Crystal & Space group & System & Functional & Remark & Result \\
\hline
Rb2SbSeCl5 & I4mm & shear strain of +2.25% between the [110] and [001] directions & HSE06 & - & computed band gap Eg 1.18 eV \\
Al3NAs2 & Imm2 & - & r2SCAN & - & atomic volume 17.8 Å³/atom \\
TaPt6Ga & P4/mmm & - & r2SCAN & - & unit-cell edge length a 3.950 Å; cell parameter along the c axis 7.858 Å; density 19.25 g cm⁻³; mean distance to the closest neighbouring atom 2.770 Å \\
CsAuC2 & P42/mmc & - & PBEsol & - & single-crystal elastic constant C11 189.7 GPa; single-crystal elastic constant C12 2.80 GPa; single-crystal elastic constant C13 5.96 GPa; single-crystal elastic constant C33 13.48 GPa; single-crystal elastic constant C44 0.90 GPa \\
PtPdNiSi3 & Pm & - & HSE06 & - & density of states within about 0.4 eV of the Fermi energy 0.214 states/eV per atom \\
SrPbSn2O6 & I-42m & +3% biaxial strain parallel to (100), zero out-of-plane strain & HSE06 & - & E_onset (α = 10 μm⁻¹) 4.521 eV; spectral reflectance at 589 nm 12.94 %; real part of the complex refractive index at 589 nm 2.123; imaginary part of the refractive index at 589 nm 0.000; real part of the complex refractive index at 193 nm 2.288; imaginary part of the refractive index at 193 nm 1.015 \\
BaCF & C2/m & shear strain of +3% between the [100] and [010] directions & HSE06 & - & mean distance to the closest neighbouring atom 2.188 Å; minimum first-shell distance around C 1.251 Å; longest C–neighbour distance in the first coordination sphere 1.251 Å \\
UPdAs2 & P4/nmm & - & PBEsol+SOC & - & net magnetic moment μ 0.00 μB/atom \\
SrAu2P2 & I4/mmm & - & WC & doubtful: it includes the strain energy of another functional's geometry & formation energy from the elements -0.49 eV per atom \\
Ru3Ir2Si5 & C2/m & - & r2SCAN & - & atomic volume 12.8 Å³/atom \\
Al2SnTe & I-42d & - & r2SCAN & - & elastic Debye temperature θD 269.1 K \\
NaLuCo4O8 & F-43m & - & CHGNet 0.3.0 (machine-learned potential) & - & lowest q = 0 optical phonon frequency ν_opt (minus sign if imaginary) 113.1 cm^-1 \\